DFT results

Task: estimate the PBEsol result for LiMgHg5 (P4/mmm).
Answer: formation energy -0.19 eV per atom

Task: estimate the r2SCAN result for SnZrF<sub>6</sub> (No. 225).
Answer: static dielectric constant 15.0